Calculations on a surface Ru atom (bonded to 9 Ru, and to Cl and Al of the adsorbate; level with the adsorbate-free surface's top heavy atom) beside reacted AlCl3 (split into AlCl2 (on Ru) and Cl (on Ru)) on pristine ruthenium (0001) substrate (coverage 0.99 per nm²) with r²SCAN+rVV10 (remark: other products may be lower) yield a Ru-Ru bond length (min) of 2.60 Å, a max. Ru-Ru bond distance of 2.76 Å, a length of the Ru-Cl bond to the adsorbed species of 2.49 Å and a length of the Ru-Al bond to the adsorbed species of 2.90 Å.